monoclinic Cs2NiVS4 [C2/c, #15] | DFT-HSE06 | calculated energy gap 2.11 eV
orthorhombic Li3Ni2F7 [Cmc2_1, #36] | DFT-HSE06 | calculated energy gap 6.36 eV
monoclinic MnRh2IrS8 [P2/m, #10] | DFT-r2SCAN | calculated energy gap 0.00 eV
TiHSeCl [R3m] | DFT-HSE06 | calculated energy gap 2.00 eV
tetragonal NaZnCrO4 [I-4, #82] | DFT-HSE06 | calculated energy gap 2.35 eV
monoclinic NaSbH2Cl8 [C2/m, #12] | DFT-HSE06 | calculated energy gap 3.42 eV
Ba3Sr(C2O4)4 [P1] | DFT-r2SCAN | calculated energy gap 3.73 eV
monoclinic TaPd2Se3 [P2_1/m, #11] | DFT-HSE06 | calculated energy gap 0.00 eV
triclinic La3MgTi4O12 [P1, #1] | DFT-HSE06 | calculated energy gap 1.52 eV
ScVGe [I4/mmm] | DFT-r2SCAN | calculated energy gap 0.00 eV
trigonal C6H15N3OP2 [P-3, #147] | r2SCAN+rVV10 | calculated energy gap 4.52 eV
tetragonal Ca4SnTe5 [I4/mmm, #139] | DFT-HSE06 | calculated energy gap 1.01 eV
orthorhombic RbCu2H3 [Cmcm, #63] | DFT-HSE06 | calculated energy gap 2.72 eV
monoclinic RbGeIBr2 [P2_1/m, #11] | DFT-HSE06 | calculated energy gap 3.35 eV
rhombohedral HoInTe2 [R-3m, #166] | DFT-HSE06 (remark: 4f levels left out) | calculated energy gap 0.19 eV
orthorhombic Na3CaEu2BiSb2 [Amm2, #38] | DFT-HSE06 | calculated energy gap 1.14 eV
tetragonal ordered Cs0.5Na0.5H [P4/nmm, #129] | DFT-r2SCAN | calculated energy gap 3.21 eV
orthorhombic HoPS [Pnma, #62] | DFT-HSE06 (remark: 4f levels left out) | calculated energy gap 0.79 eV
monoclinic CeAuBr6 [C2/m, #12] | DFT-HSE06 | calculated energy gap 0.97 eV
tetragonal Sc4GeTe3 [I4/mmm, #139] | DFT-HSE06 | calculated energy gap 0.00 eV
monoclinic Rb2TlSb [P2_1/m, #11] | DFT-HSE06 | calculated energy gap 0.89 eV
triclinic SrSi7P10 [P1, #1] | DFT-HSE06 | calculated energy gap 1.36 eV
orthorhombic potassium difluorodioxoiodate (KIO2F2) [Pca2_1, #29] | DFT-HSE06 | calculated energy gap 5.71 eV
cubic PtInSb [F-43m, #216] | DFT-HSE06 | calculated energy gap 0.00 eV